Simulation summary

Formula	Space group	Functional	Result	measured
TlBSe3	Cc	r2SCAN+rVV10	density ρ 6.25 g/cm^3; energy relative to the most stable decomposition products -2 meV atom⁻¹; crystal binding energy relative to isolated atoms 3.64 eV per atom	-
La8InBi5	#82	r²SCAN	density ρ 7.75 g/cm^3; energy relative to the most stable decomposition products 26 meV atom⁻¹; crystal binding energy relative to isolated atoms 4.26 eV per atom; Fermi-level density of states 0.74 per eV per atom	-
Heusler PrAu2In	-	GGA-PBEsol	density ρ 12.30 g/cm^3; energy relative to the most stable decomposition products -22 meV atom⁻¹; Fermi-level density of states 0.37 per eV per atom	-
MgBe2As2	P-3m1	r²SCAN	density ρ 4.02 g/cm^3; energy relative to the most stable decomposition products -55 meV atom⁻¹; crystal binding energy relative to isolated atoms 3.45 eV per atom	-
MoTeSe	#186	rev-vdW-DF2	density ρ 7.35 g/cm^3; energy relative to the most stable decomposition products 21 meV atom⁻¹	-
CaAgF3	#161	r²SCAN	density ρ 4.39 g/cm^3; energy relative to the most stable decomposition products 75 meV atom⁻¹; crystal binding energy relative to isolated atoms 4.45 eV per atom	-
Ag3Au7	C2/m	r²SCAN	density ρ 16.22 g/cm^3; energy relative to the most stable decomposition products 0 meV atom⁻¹; crystal binding energy relative to isolated atoms 3.32 eV per atom; Fermi-level density of states 0.25 per eV per atom	-
La3BeAlS7	#173	r²SCAN	density ρ 4.04 g/cm^3; energy relative to the most stable decomposition products -1 meV atom⁻¹; crystal binding energy relative to isolated atoms 5.39 eV per atom	-
ZnAlAsSe	R3m	r2SCAN+rVV10	density ρ 4.54 g/cm^3; energy relative to the most stable decomposition products 0 meV atom⁻¹; crystal binding energy relative to isolated atoms 3.51 eV per atom	-
Mg2HfIn3	#65	r2SCAN+rVV10	density ρ 7.46 g/cm^3; energy relative to the most stable decomposition products 7 meV atom⁻¹; crystal binding energy relative to isolated atoms 3.24 eV per atom; Fermi-level density of states 0.30 per eV per atom	-
MoRu3P2	#26	r²SCAN	density ρ 9.61 g/cm^3; energy relative to the most stable decomposition products -33 meV atom⁻¹; crystal binding energy relative to isolated atoms 5.76 eV per atom; Fermi-level density of states 0.34 per eV per atom	-
langasite-type Ca3Ga3TaSi2O14	-	r²SCAN	density ρ 4.63 g/cm^3; energy relative to the most stable decomposition products 5 meV atom⁻¹; crystal binding energy relative to isolated atoms 6.00 eV per atom	density 4.63 g/cm³ (langasite type, single crystal, 298 K)
Ir3B2	#43	GGA-PBEsol	density ρ 16.94 g/cm^3; energy relative to the most stable decomposition products 50 meV atom⁻¹; Fermi-level density of states 0.61 per eV per atom	-
LaCuOSe	#129	r²SCAN	density ρ 6.82 g/cm^3; energy relative to the most stable decomposition products -42 meV atom⁻¹; crystal binding energy relative to isolated atoms 5.52 eV per atom	-
Ba3SO6	#225	r²SCAN	density ρ 6.09 g/cm^3; energy relative to the most stable decomposition products 298 meV atom⁻¹; crystal binding energy relative to isolated atoms 4.89 eV per atom	-
211 MAX phase Ti2AlC	-	r²SCAN	density ρ 4.04 g/cm^3; energy relative to the most stable decomposition products -13 meV atom⁻¹; crystal binding energy relative to isolated atoms 5.93 eV per atom; Fermi-level density of states 0.31 per eV per atom	density 4.11 g/cm³
FeSbTe	#14	r2SCAN+rVV10	density ρ 8.38 g/cm^3; energy relative to the most stable decomposition products 77 meV atom⁻¹; crystal binding energy relative to isolated atoms 3.39 eV per atom	density 7.97 g/cm³ (arsenopyrite type, 298 K, X-ray density)
NdNiGa4	Cmcm	r²SCAN	density ρ 7.59 g/cm^3; energy relative to the most stable decomposition products 30 meV atom⁻¹; Fermi-level density of states 0.32 per eV per atom	-
NiOsSb6	#12	r2SCAN+rVV10	density ρ 8.32 g/cm^3; energy relative to the most stable decomposition products -24 meV atom⁻¹; crystal binding energy relative to isolated atoms 3.91 eV per atom; Fermi-level density of states 0.01 per eV per atom	-
Ca7CuNi12O32	#8	r2SCAN+U	density ρ 4.57 g/cm^3; energy relative to the most stable decomposition products 53 meV atom⁻¹	-
Ag3AsSe4	#31	r²SCAN	density ρ 5.86 g/cm^3; energy relative to the most stable decomposition products 24 meV atom⁻¹; crystal binding energy relative to isolated atoms 2.81 eV per atom	-
SrAs2S4	P1	r²SCAN	density ρ 3.28 g/cm^3; energy relative to the most stable decomposition products 54 meV atom⁻¹; crystal binding energy relative to isolated atoms 3.55 eV per atom	-
Sc2RuHg	#123	r²SCAN	density ρ 8.62 g/cm^3; energy relative to the most stable decomposition products -24 meV atom⁻¹; crystal binding energy relative to isolated atoms 4.32 eV per atom; Fermi-level density of states 0.46 per eV per atom	-
Mg2HgCdTe4	#121	r2SCAN+rVV10	density ρ 5.30 g/cm^3; energy relative to the most stable decomposition products 8 meV atom⁻¹; crystal binding energy relative to isolated atoms 2.62 eV per atom	-